Crystal	Symmetry	Method	Result
Ba4AsTe3	Pm-3m	rMS-RPBEl	average volume per atom 43.7 Å3/atom
Sc4RhCo2Zn	R-3m	PET-OMat-S (machine-learned potential)	heat of formation -0.50 eV per atom